First-principles data

Formula & Symmetry & Case & Method & Remark & Result \\
\hline
Ni$_{8}$AgAu & P2/m, No. 10 & - & MGGAC & - & density of states within about 0.2 eV of the Fermi level 0.610 states/eV per atom; spin polarisation near the Fermi level -50.93 %; largest spin moment on one atom 0.807 μB \\
TiGe & Cmmm, No. 65 & - & DFT (LDA) & - & density of states within about 0.2 eV of the Fermi level 0.589 states/eV per atom; mean Fermi velocity 3.457 10⁵ m/s \\
La$_{2}$YO$_{2}$ & I4/mmm, No. 139 & +2.4% [100] uniaxial strain & hybrid DFT (HSE06) & - & density of states within about 0.2 eV of the Fermi level 0.741 states/eV per atom \\
Ba$_{2}$CoPO$_{6}$ & Fm$\bar{3}$m, No. 225 & - & DFT (r2SCAN) & doubtful: the run may have ended in a false, metastable or unconverged electronic or spin state & density of states within about 0.2 eV of the Fermi level 0.450 states/eV per atom \\
LiZn$_{5}$Ga$_{4}$ & R$\bar{3}$m, No. 166 & - & DFT (PBEsol) & doubtful: it relaxed to a cell whose proportions differ from the given one's by over 8% & density of states within about 0.2 eV of the Fermi level 0.308 states/eV per atom \\
Nb$_{2}$WS$_{2}$Se$_{4}$ & P3m1, No. 156 & - & GFN1-xTB (tight binding) & - & density of states within about 0.2 eV of the Fermi level 1.051 states/eV per atom \\
HfNi$_{4}$S$_{4}$ & I$\bar{4}$2m, No. 121 & under biaxial strain of +0.5% in the (110) plane & DFT (r2SCAN) & - & density of states within about 0.2 eV of the Fermi level 0.843 states/eV per atom; energy relative to the unstrained cell 0.341 meV/atom; mean in-plane stress, positive in tension 0.645 GPa \\
Ba$_{3}$NbO$_{5}$ & Immm, No. 71 & - & DFT (PBEsol) & - & density of states within about 0.2 eV of the Fermi level 0.452 states/eV per atom \\